First-principles data

Within r²SCAN, InThBaP3 (space group Cmcm, No. 63) is found to have an energy of formation of -1.2 eV/atom.

Cd3Ge2Te3Se2 (space group R3m, No. 160) was studied in r²SCAN+rVV10, where its energy of formation equals -0.4 eV/atom.

Fe2MnO5 (space group Cmcm, No. 63) was studied in r²SCAN+U, where its energy of formation equals -1.7 eV/atom.

AlMgPS (space group P3m1, No. 156) was studied in HSE06, where its energy of formation equals -1.1 eV/atom.

ordered TiNI0.5Cl0.5 (space group Pmma, No. 51) was studied in r²SCAN+rVV10, where its energy of formation equals -1.6 eV/atom.

B5CN4 (space group C2/m) was studied in r²SCAN, where its energy of formation equals -1.0 eV/atom.

Within r²SCAN, HgZn2Sb3 (space group Pbca) is found to have an energy of formation of 0.0 eV/atom.

VNbO5 (space group P21/c, No. 14) was studied in r²SCAN+U+rVV10, where its energy of formation equals -2.6 eV/atom.

Ti5MgN6 (space group C2/m, No. 12) was studied in r²SCAN, where its energy of formation equals -1.8 eV/atom.

Within r²SCAN+rVV10, NaGaSb2 (space group P-421m) is found to have an energy of formation of -0.3 eV/atom.

Within r²SCAN+U, ordered Mg0.4Zn0.6TiO3 (space group Cc, No. 9) is found to have an energy of formation of -2.9 eV/atom.

Within r²SCAN, Pd2MnSc (space group P4/mmm, No. 123) is found to have an energy of formation of -0.7 eV/atom.

Within PBEsol, Be3PtNiHf (space group P213, No. 198) is found to have an energy of formation of -0.7 eV/atom.

Within HSE06+D3, Be3I4Br2 (space group Pna21) is found to have an energy of formation of -0.8 eV/atom.

Within r²SCAN+rVV10, Hf2O3Se (space group P21) is found to have an energy of formation of -3.1 eV/atom.

Within r²SCAN+U, Ni2ZnO4 (space group I41/a, No. 88) is found to have an energy of formation of -1.2 eV/atom.

Within r²SCAN, YCuPO (space group P4/nmm) is found to have an energy of formation of -1.9 eV/atom.

Within HSE06, AlCa2SiAs (space group P63mc, No. 186) (spin polarization neglected) is found to have an energy of formation of -0.7 eV/atom.

Within r²SCAN, Be6NiCo (space group P4/mmm, No. 123) is found to have an energy of formation of -0.2 eV/atom.

Within HSE06, CaAlTiN3 (space group Cmcm) is found to have an energy of formation of -1.2 eV/atom.

InFeF5 (space group C2/c, No. 15) was studied in r²SCAN+U, where its energy of formation equals -2.7 eV/atom.

Within r²SCAN, CrCaKO4F (space group Pna21, No. 33) is found to have an energy of formation of -2.6 eV/atom.

Sc3Ge2Se3 (space group I4/mmm, No. 139) was studied in PBEsol, where its energy of formation equals -1.3 eV/atom.

In4GeAs3 (space group I-42m, No. 121) was studied in r²SCAN+rVV10, where its energy of formation equals -0.2 eV/atom.

Within r²SCAN, FeMn4 (space group P213, No. 198) is found to have an energy of formation of 0.1 eV/atom.

Cu4SiS5 (space group I-4, No. 82) was studied in r²SCAN, where its energy of formation equals -0.5 eV/atom.

GeIrTe (space group P213, No. 198) was studied in r²SCAN+rVV10, where its energy of formation equals -0.2 eV/atom.

BiSn2Sb4 (space group R-3m, No. 166) was studied in r²SCAN, where its energy of formation equals 0.1 eV/atom.

BAs (space group P42/mnm) was studied in r²SCAN, where its energy of formation equals 0.0 eV/atom.

ordered Mg0.5Cd0.5GeP2 (space group I-4, No. 82) was studied in r²SCAN, where its energy of formation equals -0.3 eV/atom.

Within HSE06, BiNbO4 (bismuth niobate) (space group C2/c, No. 15) is found to have an energy of formation of -2.1 eV/atom.

Within r²SCAN+U, Ba2Sr4PbFe4O10Cl6 (space group P4/mmm) is found to have an energy of formation of -2.4 eV/atom.